According to r²SCAN with hybrid band edges, 4H-SiC with an a-Si<sub>0.7</sub>Al<sub>0.3</sub>O<sub>1.59</sub>N<sub>0.18</sub> overlayer (remark: a learned potential made the glass) has a hole barrier height of 2.444 eV.